Within DFT-PBEsol, CoGe2 (space group Pnnm) is found to have an electrical resistivity at 300 K of 32.4 μΩ·cm. Experimentally, CoGe2 (phase not stated) has a resistivity of 35 μΩ cm. LaAl2SiSn (space group P3m1, trigonal) was studied in DFT-PBEsol, where its electrical resistivity at 300 K equals 32.8 μΩ·cm. Within DFT-PBEsol, PtAuIn2 (space group P-3m1, trigonal) is found to have an electrical resistivity at 300 K of 7.1 μΩ·cm. ZrRu4Al3 (space group P4/mmm, tetragonal) was studied in DFT-PBEsol, where its electrical resistivity at 300 K equals 14.7 μΩ·cm. Within DFT-PBEsol, MgSi (space group P21/m) is found to have an electrical resistivity at 300 K of 17.8 μΩ·cm. Within DFT-r2SCAN, Ir2InSn (space group P4/mmm, tetragonal) is found to have an electrical resistivity at 300 K of 10.8 μΩ·cm. Hf4CN3 (space group P-3m1, trigonal) (in the unit cell of Nb4CN3) was studied in DFT-PBEsol, where its electrical resistivity at 300 K equals 14.2 μΩ·cm. TiVC (space group I41md, tetragonal) was studied in DFT-r2SCAN, where its electrical resistivity at 300 K equals 60.0 μΩ·cm. Within DFT-PBEsol, hexagonal close-packed Ti (+1% [0001] uniaxial strain) is found to have an electrical resistivity at 300 K of 46.9 μΩ·cm. Experiment gives unstrained Ti (P63/mmc) a resistivity of 42 μΩ cm (bulk). WIr2 (space group Cmcm) was studied in DFT-PBEsol, where its electrical resistivity at 300 K equals 20.6 μΩ·cm. Zr2Nb2VN5 (space group P3m1, trigonal) was studied in DFT-r2SCAN, where its electrical resistivity at 300 K equals 42.0 μΩ·cm. Within DFT-r2SCAN, CaY3 (space group P4/mmm, tetragonal) is found to have an electrical resistivity at 300 K of 112.5 μΩ·cm. Within DFT-PBEsol, ordered Mg0.5Zn0.5Ti (space group P4mm, tetragonal) (remark: doubtful) is found to have an electrical resistivity at 300 K of 82.2 μΩ·cm. LaPtGe (space group P63/mmc, hexagonal) was studied in DFT-r2SCAN (remark: doubtful), where its electrical resistivity at 300 K equals 108.3 μΩ·cm. Nb6CN2 (space group P-31m, trigonal) was studied in DFT-r2SCAN, where its electrical resistivity at 300 K equals 26.2 μΩ·cm. delafossite CoPdO2 (space group R-3m, rhombohedral) was studied in DFT-r2SCAN, where its electrical resistivity at 300 K equals 4.9 μΩ·cm. Experimentally, it has a resistivity of 2100 μΩ cm (delafossite, along c, 298 K). HfRhPdZn (space group I-4m2) (on the lattice of HfRhNiZn) was studied in DFT-r2SCAN, where its electrical resistivity at 300 K equals 9.5 μΩ·cm. Within DFT-PBEsol, Ta4CN (space group C2/m, monoclinic) is found to have an electrical resistivity at 300 K of 15.5 μΩ·cm. Sc4N3 (space group I4/mmm, tetragonal) was studied in DFT-PBEsol, where its electrical resistivity at 300 K equals 24.1 μΩ·cm. Within DFT-PBEsol, Zr4GaGeC2 (space group P-6m2, hexagonal) is found to have an electrical resistivity at 300 K of 25.4 μΩ·cm. TaIr (space group Cmcm) was studied in DFT-r2SCAN, where its electrical resistivity at 300 K equals 32.7 μΩ·cm. Within DFT-PBEsol, YNi2In4 (space group I4/mmm) is found to have an electrical resistivity at 300 K of 57.5 μΩ·cm. Within DFT-r2SCAN, NbRh2Al (space group P4/mmm, tetragonal) (in the unit cell of MoRh2Al) is found to have an electrical resistivity at 300 K of 9.4 μΩ·cm. Mg4RhCu (space group P4/mmm) was studied in DFT-PBEsol, where its electrical resistivity at 300 K equals 6.0 μΩ·cm. ordered Hf2Ge0.5Si0.5 (space group I422, tetragonal) was studied in DFT-PBEsol, where its electrical resistivity at 300 K equals 22.6 μΩ·cm. Within DFT-PBEsol, WRu2Ir (space group Ama2) is found to have an electrical resistivity at 300 K of 17.1 μΩ·cm. Within DFT-PBEsol, SrMgAuAg (space group R3m, rhombohedral) is found to have an electrical resistivity at 300 K of 9.7 μΩ·cm. BaCaZnAu2 (space group I-4m2) was studied in DFT-PBEsol, where its electrical resistivity at 300 K equals 61.4 μΩ·cm. NbW5Ta2 (space group I4/mmm) was studied in DFT-PBEsol, where its electrical resistivity at 300 K equals 3.7 μΩ·cm. Within DFT-r2SCAN, Zr2PtSi2 (space group Immm) is found to have an electrical resistivity at 300 K of 21.0 μΩ·cm. PtGe (space group P4/nmm, tetragonal) was studied in DFT-PBEsol, where its electrical resistivity at 300 K equals 11.2 μΩ·cm. Within DFT-PBEsol, ZrTaAlC (space group P-6m2, hexagonal) is found to have an electrical resistivity at 300 K of 34.8 μΩ·cm.